Calculated properties

Compound & Symmetry & Method & Bulk elastic modulus [GPa] & lab value \\
\hline
Cs2MoNaF6 & Fm-3m & r²SCAN & 42 & - \\
cadmium & Fm-3m & PBE+D3(BJ) & 55 & Cd (P63/mmc): bulk modulus = 46.7 GPa (298 K, isothermal) \\